Computed values

Compound; Symmetry; System; Method; Remark; Result
amorphous oxide with a metal composition of In:Ga:Zn = 3:1:2; -; "In atom (neighbours O at 2.09, 2.10, 2.13, 2.14 and 2.16 Å; nearest metal Zn at 3.28 Å; 5.2 Å from the defect) at an O vacancy (charge +1; the missing O was bonded to 1 In, 1 Ga and 2 Zn; nearest metals Ga at 2.0 Å, Zn at 2.1 Å, Zn at 2.3 Å, In at 2.6 Å and Ga at 3.3 Å)"; HSE06 on r²SCAN geometries; "a learned potential made the glass; this form is never the stable one in HSE06"; "s-projected atomic spin population (PAW sphere) 0.002 electrons; spin-up minus spin-down p occupancy of the atom's PAW sphere 0.001 electrons; d-projected spin population within the atomic PAW sphere 0.000 electrons"
Si; -; As on a lattice site complexed with C in an interstitial position, charge 0, spin 1/2, about Cs symmetry, nucleus: Si with 1 C at 1.85 Å and 3 Si at 2.35 to 2.44 Å, 1.85 Å from the atom with the most spin; DD-PBE0 on HSE06 geometries; sensitive to the k-mesh; integrated spin magnetization in the atom's Voronoi volume 0.013 electrons
gaseous GeMe3Et; -; -; PBE0-D3(BJ); -; "shortest Ge–C bond distance between the central atom and a ligand 1.953 angstrom; maximum Ge-C distance between the central atom and its ligands 1.960 angstrom; IAO partial charge of the central Ge atom 1.01 e; QTAIM atomic charge q(Ge) at the central atom 1.60 e"
Heusler LiAg₂In; -; (111) top surface, current along [10-1], single crystal with fully diffuse surfaces; r²SCAN + a Boltzmann size-effect model; "not checked against measurements; its bulk resistivity comes from a calculation that missed its lab check"; "ρ(295 K) of a square wire, w = h = 5 nm 27.6 micro-ohm cm; ρ(295 K) of a square wire, w = h = 10 nm 17.2 micro-ohm cm; ρ(295 K) of a square wire, w = h = 20 nm 12.0 micro-ohm cm"
amorphous InGaZnO4 of low density (5.53 g/cm³); -; "In atom (with a share of the trapped electrons; neighbours O at 2.11 and 2.26 Å; nearest metal Ga at 2.91 Å; 2.31 Å from the defect) at an O vacancy holding one H (charge -1; as H on metal; the missing O was bonded to 1 In, 1 Ga and 2 Zn; nearest metals Zn at 1.9 Å, Ga at 1.9 Å, In at 2.3 Å, Zn at 2.4 Å and Ga at 3.5 Å)"; r2SCAN meta-GGA; "such values missed their lab check, which had only other elements; a learned potential made the glass; it may ionize in a larger cell; metals trap two of the electrons, and in HSE06 such forms are almost never as stable as charge +1; the sign means little, as η is near 1"; "QCC C_Q for In-115 -418 MHz; η (EFG) 0.94"
3R-MoS₂; R3m, no. 160; Ta incorporated on the Mo sublattice, with the pure elements as reservoirs; r²SCAN+rVV10 with HSE06 band edges; not checked against measurements; "defect formation energy E^f for a mid-gap Fermi level -1.16 eV; favored charge state for the Fermi level at the gap center -1 e"
wurtzite GaN co-doped with Li (12.5% of cation sites) and Hf (25% of cation sites); -; stress-free, one quasi-random Ga30Hf12Li6N48 cell, single domain; r²SCAN+rVV10; not checked against measurements; "e33 piezoelectric coefficient 2.76 C m⁻²; e31 piezoelectric coefficient -0.52 C m⁻²; e15 piezoelectric coefficient -0.20 C m⁻²; e31,f -2.34 C m⁻²"
SiF₂N(CH₃)₂* → N(CH₃)₂* + SiF₂* reaction on nickel-terminated δ-Ni₂Si(100) (axes b < a < c); -; -; optB88-vdW//rev-vdW-DF2; not checked against measurements; reaction energy with each species adsorbed separately 0.64 eV
bare Mo(110); -; "reaction Ru(dmpd)2 → C14H21Ru* + H* (by C-H scission; Ru(dmpd)2 = bis(2,4-dimethylpentadienyl)ruthenium), 1.12 nm² cell, gas at 10 Pa"; transition-state theory on optB88-vdW//r²SCAN+rVV10; "r2SCAN+rVV10 missed its lab check on sticking probabilities; the adsorbed molecule has a nearly broken bond"; "log₁₀ of the net reaction rate per surface site (s⁻¹) at 150 °C, side reactions ignored 4.2; log₁₀ of the net reaction rate per surface site (s⁻¹) at 250 °C, side reactions ignored 4.1; log₁₀ of the net reaction rate per surface site (s⁻¹) at 350 °C, side reactions ignored 4.1; log₁₀ of the net reaction rate per surface site (s⁻¹) at 450 °C, side reactions ignored 4.1"
one Na atom on free-standing monolayer 1H-WSe2 with a vacancy of one W and all its six Se neighbours; -; -; rev-vdW-DF2 on r²SCAN+rVV10 geometries; "not checked against measurements; the empty opening is metastable; leaving the opening costs more"; penetration barrier through the sheet from the landing site 0.25 eV
InP; -; O in an interstitial position, in its lowest form at each charge; HSE06 hybrid DFT; -; "relaxation volume of the defect with charge 0 14.3 Å^3; minimum dE_f/dε over defect orientations for biaxial tensile strain in the (001) plane, charge state 0 -72 meV/%; maximum dE_f/dε over defect orientations for biaxial tensile strain in the (001) plane, charge state 0 -50 meV/%; rate of change of the formation energy with uniaxial-stress tensile strain along [110], q = 0, lowest value over orientations -72 meV/%; strain sensitivity of the defect formation energy under [110] uniaxial tensile stress, signed maximum over orientations (q = 0) 3 meV/%"
amorphous SiO₂ surface with an OH density of 4.1 nm⁻²; -; "reaction O-H* + Ru(EtCp)2 → O-Ru(EtCp)* + EtCpH (Ru(EtCp)2 = bis(ethylcyclopentadienyl)ruthenium) at a full inhibitor layer of hexamethyldisilazane (bound by SiMe3(NHSiMe3) + H* → SiC3H9* + SiC3H11N; 2.8 per nm²), less one molecule per cell,, 1.45 nm² cell, gas at 10 Pa"; transition-state theory on ωB97M-V//r²SCAN+rVV10; "not checked against measurements; one patch of a glass that a learned potential made; the slab has a lower form; with estimated vibrations"; "Arrhenius activation energy of the reaction from the adsorbed state at 250 °C 2.57 eV; decadic logarithm of the rate coefficient in s⁻¹ for reaction out of the adsorbed state at 250 °C -13.7; log10 of the back-reaction rate constant in s⁻¹ at 250 °C 4.9; Ea for desorption of the gaseous product (Arrhenius, 250 °C) 1.05 eV; log10 of the first-order rate constant for desorption of the gaseous product in s⁻¹ at 250 °C 7.6; decadic logarithm of the reaction probability per incident molecule at 250 °C -25.0"
aqueous equilibrium [SiO2F2]²⁻ + HF + H2O ⇌ [SiF3(OH)3]²⁻; -; -; DLPNO-CCSD(T)/CBS//B3LYP-D4 plus ωB97M-V/SMD solvation with no outer waters; not checked against measurements, and ωB97M-V/SMD's mean absolute error on binding constants is 8.1 log units; log10(Keq) at T = 25 °C 9.9
ZnO; -; Si incorporated on the Zn sublattice complexed with a vacancy on the Zn sublattice, in its lowest form at each charge; HSE06 hybrid DFT; not checked against measurements; "ΔE^f (q = +2, EF = Ev, hydrostatic, ΔV/V0 = -1.5%) 44 meV; ΔE^f (q = +2, EF = Ev, hydrostatic, ΔV/V0 = +1.5%) -66 meV; change in defect formation energy at -2% biaxial strain in the (001) plane for charge state +2, with the Fermi level at the VBM -18 meV; change in defect formation energy at +2% biaxial strain in the (001) plane for charge state +2, with the Fermi level at the VBM -80 meV; strain-induced shift in formation energy for the lowest-energy defect orientation, uniaxial stress along [100], -1% strain, q = +2, EF = E_VBM 32 meV; strain-induced shift in formation energy for the lowest-energy defect orientation, uniaxial stress along [100], +1% strain, q = +2, EF = E_VBM 18 meV"
gaseous PtI; -; name: platinum monoiodide; CCSD(T)//ωB97X-D3(BJ); "not checked against measurements; includes a large, rough spin-orbit shift; the ion may have a lower form"; AIE 8.76 eV
cubic diamond (C); -; O on a lattice site, charge +1, spin 1/2, about C3v symmetry, nucleus: C with 4 C at 1.53 to 1.55 Å, 2.32 Å from the atom with the most spin, mean of 3 alike; r²SCAN on HSE06 geometries; in a test radical the isotropic part was over 25% off the all-electron value; "isotropic ¹³C hyperfine coupling constant 42.4 MHz; dipolar ¹³C hyperfine coupling constant T (A∥ = a_iso + 2T) 4.73 MHz"
e + Si(OSiH₃) → Si+ + SiH₃O- + e (ion-pair production, gas phase); -; -; ωB97M-V//ωB97X-D3(BJ); not checked against measurements; thermochemical threshold Eth(0 K) 9.95 eV
Al_Ti in the TiN(001)–m-ZrO₂(010)–TiN(001) capacitor stack with 5.5 surplus O per nm²; -; 1.0 Å from the electrode's outer plane at interface 1, at a site bonded to 5 N + 1 O, 9.2×10¹³ per cm²; HSE06 hybrid DFT; "one site in one model; the defect moves or rebonds away from this site"; Bader partial charge of Al 2.52 e
MgO; -; interstitial O, in its lowest form at each charge; HSE06 hybrid DFT; not checked against measurements; "change in defect formation energy at -1.5% volumetric strain under hydrostatic deformation, charge state 0 219 meV; change in defect formation energy at +1.5% volumetric strain under hydrostatic deformation, charge state 0 -211 meV; strain-induced change in formation energy of the defect in charge state 0, most favourable orientation, (001) biaxial strain of -2% 388 meV; strain-induced change in formation energy of the defect in charge state 0, most favourable orientation, (001) biaxial strain of +2% -383 meV; change in defect formation energy at -1% strain under uniaxial stress along [110] for charge state 0, most favorable orientation 56 meV; change in defect formation energy at +1% strain under uniaxial stress along [110] for charge state 0, most favorable orientation -128 meV"
amorphous HfO₂ surface with an OH density of 6.7 nm⁻²; -; "reaction HfCl4 → HfCl3* + Cl* at a full inhibitor layer of acetic acid (bound by AcOH + OH* → C2H3O2* + H2O; 6.7 per nm²), 1.19 nm² cell, gas at 10 Pa"; transition-state theory on ωB97M-V//r²SCAN+rVV10; "not checked against measurements; from a constrained structure, not a true saddle; one patch of a glass that a learned potential made; other bonds change too; the final products' energy is unknown; with estimated vibrations"; "log₁₀ of the net reaction rate per surface site (s⁻¹) at 150 °C, side reactions ignored -34.4; log₁₀ of the net reaction rate per surface site (s⁻¹) at 250 °C, side reactions ignored -25.5; log₁₀ of the net reaction rate per surface site (s⁻¹) at 350 °C, side reactions ignored -21.1"
Bi + Bi system (two neutral atoms in free space); -; lowest electronic state found, relative to the separate atoms; scalar-relativistic ωB97M-V; "not checked against measurements; lacks spin-orbit coupling, which matters here"; "pair potential V(r) at r = 2 Å 4.716 eV; pair potential V(r) at r = 2.2 Å 0.141 eV; pair potential V(r) at r = 2.4 Å -1.636 eV; pair potential V(r) at r = 2.6 Å -2.021 eV"
HBr adsorbed on bare θ-TaN(0001), ending in Ta; -; coverage 1.12 per nm², reacted: split into Br (on Ta) and H (on Ta), 1 Br-H bond opened; RPBE; "the same calculation in r2SCAN+rVV10 missed its lab check; the surface is metastable, as it has a lower form; other products may be lower"; ΔE_ads, reactive, from the gas phase (exothermic < 0) -3.60 eV
pristine NiAl(110); -; "surface Al atom (bonded to 6 Ni and 2 Al, and to F of the adsorbate; 0.2 Å above the adsorbate-free surface's top heavy atom) beside reacted CF3 (split into CF2 (on Ni) and F (on Al)), coverage 1.08 per nm²"; RPBE ΔSCF on r²SCAN+rVV10 geometries; "its lab check passed, but had no case like this; its calibration, in a metal, may not carry over; other products may be lower"; Al 2p3/2 core-level binding energy relative to EF (calibrated against one experimental peak) 72.84 eV
bcc Mo(110) / Pd3Si-terminated Fe2P-type Pd2Si(0001) junction; -; listed from the bottom up, matched at 21:4 surface cells, strained by up to 1.6%, each crystal's close-packed rows turned from the last one's by 14°; r2SCAN meta-GGA; an idealized interface; "net Bader charge of the lower Mo normalized to interface area 3.2 e/nm²; areal net Bader charge of the upper Pd₂Si -3.2 e/nm²"
Sr–Hf pair (neutral atoms, isolated); -; lowest electronic state found, classical scattering by the repulsive part of the potential, by centre-of-mass energy; scalar-relativistic LDA; not checked against measurements; "diffusion cross section at 100 eV 5.03 Å²; diffusion cross section at 300 eV 3.21 Å²; diffusion cross section at 1000 eV 1.81 Å²; diffusion cross section at 3000 eV 1.00 Å²"
gas-phase dissociative electron attachment e⁻ + SiF3(NHMe) → SiF2(NHMe) + F⁻; -; -; CCSD(T)//ωB97X-D3(BJ); not checked against measurements; thermochemical threshold Eth(0 K) 3.74 eV
solid Ga(C4H10NO)(Me)2 (C4H10NO has SMILES CNCCC[O-]); -; molecular crystal, space group P21, 2 formula units per primitive cell; rev-vdW-DF2; -; "average Ga–O bond length 1.906 angstrom; average Ga–C bond length 1.984 angstrom; average Ga–N bond length 2.072 angstrom; closest intermolecular O···H contact 1.74 angstrom; closest intermolecular C···H contact 2.59 angstrom; closest intermolecular O···N contact 2.80 angstrom"
F-terminated α-Al₂O₃(0001) (10.2 F/nm²); -; reaction Al* + 3 F* + 3 SiBr4(g) → Al vacancy + AlBr3(g) + 3 SiFBr3(g) at a top Al atom (originally bonded to 3 F and 3 O), in a rebuilt form of the surface, 1.37 nm² cell; ωB97M-V//r²SCAN+rVV10; "r2SCAN+rVV10 missed its lab check on which materials etch; the starting site has a lower form; the surface has many rebuilt forms, and lower ones may exist"; net reaction energy per atom removed 3.63 eV
Al substituting for Ti at the coincidence interface of C54 TiSi2(001) with Si-terminated 3C-SiC(111); -; one solute atom per 0.59 nm², matched at 3:7 surface cells, rotated by 10.7°, SiC strained by 1.6% and 1%, with a the shortest axis and c the longest; r2SCAN meta-GGA; "not checked against measurements; an idealized interface, with no sites tried inside the SiC"; surface segregation energy of a substitutional solute from bulk TiSi₂ onto the TiSi₂ fracture surface (< 0 when bound) -2.09 eV
gas-phase dissociation GaH2(OEt) → GaH(OEt) + H; -; -; r²SCAN-D4//ωB97X-D3(BJ); not checked against measurements; D_0 3.24 eV
non-crystalline HfO₂ confined between the (001) faces of two TiN electrodes; -; "O atom (bonded to 3 Hf at 2.15 to 2.21 Å and 1 Ti at 2.21 Å; 2.2 Å into the amorphous HfO2 from the electrode's outer plane) in a stack"; r2SCAN meta-GGA; "one small model of the interface; the stack has a lower, rebuilt form"; "net atomic charge of O from Bader analysis of the ground state -1.40 e; electron gain on the core-hole atom in bands within about 1 eV of the Fermi level 0.00"
scandium-doped HfO₂ in the polar Pca2_1 phase, Sc on 12.5% of cation sites with compensating V_O on 3.12% of O sites; -; stress-free, one quasi-random Hf28Sc4O62 cell; r²SCAN+rVV10; -; "unit-cell volume per cation site 33.08 Å^3; mean polar displacement of the anions from their fluorite sites 0.245 angstrom"